Computed values

Be diffusion along the Σ5 (210)[001] symmetric tilt grain boundary in fcc Rh | PBEsol (remark: the same calculation in r2SCAN missed its lab check) | relative energy of substitutional Be, referenced to the most stable Be state there 0.65 eV | Be interstitial(cy) energy relative to the Be ground-state configuration there 0.00 eV